compound, symmetry, case, method, remark, net magnetic moment of the simulation cell (spin only) [Bohr magnetons], maximum local spin moment [Bohr magnetons]
GaAl2N3, "P4/nmm, no. 129", "oxygen on the nitrogen site (O_N) (next to 5 Al and 1 Ga), 1 in every 24 substituted", r²SCAN, doubtful, 0.125, 0.018
Cs2InCl5, "I4mm, no. 107", "neutral cesium monovacancy (V_Cs), 32 atoms per supercell", GGA-PBEsol, -, 0.998, 0.045